{"formula": "orthorhombic NiSi", "sg": "Pmmn, no. 59", "case": "Pd_Ni, 1/16 substitution", "xc": "HSE06", "substitutional energy [eV]": 0.1}
{"formula": "Mo2SeTe3", "sg": "Cm", "case": "sheet, 2 layers", "xc": "v2-sregTM", "remark": "doubtful", "ionization energy [eV]": 5.3}
{"formula": "BaPdGe3", "case": "(100)-oriented film, ~9 Å thick, outermost Pd replaced by Ni", "xc": "HSEsol", "calculated Eg [eV]": 0.0}
{"formula": "cubic CdO", "sg": "Pm-3n, no. 223", "xc": "r2SCAN", "formation energy [eV/atom]": -1.1, "expt.": "CdO (monteponite, Fm-3m): formation enthalpy -61.7 kcal/mol (298 K)"}
{"formula": "In2Ga2Se3Te", "sg": "Pm", "case": "sheet, 3 layers", "xc": "rVV10", "remark": "doubtful", "E_vac − E_CBM [eV]": 5.2}
{"formula": "monoclinic Ba2SrSn2Sb4", "sg": "C2/m, no. 12", "case": "Ge_Sb (7-fold site), 1/16 substitution", "xc": "PET-OMat-S (machine-learned potential)", "substitutional energy [eV]": 0.3}
{"formula": "rhombohedral LiLuTe2", "sg": "R-3m, no. 166", "xc": "PBEsol", "θD^el [K]": 207.2}
{"formula": "tetragonal Cd2GeSiP4", "sg": "I-4, no. 82", "case": "Se_P, 1/20 substitution", "xc": "LDA", "remark": "doubtful: it includes the strain energy of another functional's geometry", "substitutional energy [eV]": 0.5}
{"formula": "tetragonal Zr2RuPd", "sg": "P4/mmm, no. 123", "xc": "HSE06", "density of states within about 0.4 eV of the Fermi energy [states/eV per atom]": 0.655}
{"formula": "TiNbCo4Al2", "sg": "P-4m2", "case": "Zr substituting for Ti, 1 in 4", "xc": "r2SCAN", "substitutional energy [eV]": 0.5}
{"formula": "RuCoGa2", "sg": "Fm-3m", "case": "(110) surface, 4.1 Å film", "xc": "PBEsol+SOC", "work function Φ [eV]": 4.7}
{"formula": "rhombohedral SbSeCl", "sg": "R-3m, no. 166", "case": "2D form, 2L", "xc": "TASK", "hole effective mass (harmonic mean over directions) [m_0]": 1.120}